r2SCAN gives YCu6Al5 (space group Fddd) a states at the Fermi level of 0.18 per eV per atom.